Simulation summary

Task: estimate the r²SCAN result for recoil-free γ-ray resonance absorption by iridium-193 in Ti-Nb-V-Ir compound TiNbVIr in F-43m, no. 216.
Answer: isomer shift against Ir metal (Ir) 1.71 mm/s and quadrupole splitting (Ir) 0.00 mm/s

Q: What does r²SCAN give for yttrium palladium silicide (YPd3Si2) in C2/m, no. 12?
A: The volume is 17 Å³/atom.

Task: estimate the r²SCAN result for potassium palladium indium oxide (K3PdIn3O8) in R-3m, no. 166.
Answer: electrons per atom (filled shells, K 3p) 5.9, band centre from the valence band top (filled shells, K 3p) -12.33 eV, electrons per atom (filled shells, Pd 4d) 7.9, band centre from the valence band top (filled shells, Pd 4d) -3.24 eV, electrons per atom (filled shells, In 5s) 0.6 and band centre from the valence band top (filled shells, In 5s) -4.45 eV

Q: What does r2SCAN+rVV10 give for La3AsS2 in Immm, no. 71?
A: The reflectance (450 nm) is 24 %, the reflectance (550 nm) is 18 %, the reflectance (633 nm) is 8 % and the reflectance (650 nm) is 7 %.